Simulation summary

DFT-r2SCAN predicts that a single phosphorus impurity atom in hexagonal Mn3Sn (P6_3/mmc, no. 194) (remark: it replaces Mn) has a heat of solution at saturation of 1.47 eV and a change of volume of 2.2 Å³ per solute atom.